When Pt₂NiCuAl₆ (Cm, #8) is calculated with r²SCAN+rVV10, the formation energy is -0.74 eV per atom.
We ran PET-MAD-S 1.6 (machine-learned potential) on BeCd₃Te₄ (P4̄3m, #215) and found that its formation energy is -0.54 eV per atom.
When K₂CdP₂O₇ (C2/c, #15) is calculated with DFT-PBEsol, the formation energy is -2.21 eV per atom.
We ran MS0 on hedyphane (Ca₂Pb₃As₃O₁₂Cl) (remark: doubtful: it includes the strain energy of another functional's geometry) and found that its formation energy is -1.85 eV per atom.
We ran WC on Sc₆Zr₂Ag (P6̄2m, #189) (remark: doubtful: it includes the strain energy of another functional's geometry) and found that its formation energy is -0.07 eV per atom.
When SnGeSSe3 (Cm) is calculated with vdW-DF2 (remark: doubtful: it includes the strain energy of another functional's geometry), the formation energy is -0.05 eV per atom.
When barium silicofluoride (BaSiF₆) (Fm3̄m, #225) is calculated with r²SCAN+D4+SOC, the formation energy is -3.77 eV per atom. When BaSiF6 (R-3m) is measured, the formation enthalpy is -2894 kJ/mol (298 K).
We ran MACE-MPA-0 (machine-learned potential) on ScHf₂NiCu₂Al₃ (Amm2, #38) and found that its formation energy is -0.52 eV per atom.
We ran DFT-PBEsol on Zr₄NiS₈ (C2/m, #12) and found that its formation energy is -1.49 eV per atom.
We ran DFT-PBEsol on In₂GaP₂As (I4̄m2, #119) and found that its formation energy is -0.23 eV per atom.
We ran DFT-r2SCAN on GaAlAsSb (Cm, #8) and found that its formation energy is 0.04 eV per atom.
We ran DFT (LDA) on alpha-PbO2-type stannic oxide (Pbcn, #60) (remark: doubtful: it includes the strain energy of another functional's geometry) and found that its formation energy is -1.86 eV per atom. Experiment gives SnO2 (rutile, P42/mnm) a formation enthalpy of -138.8 kcal/mol.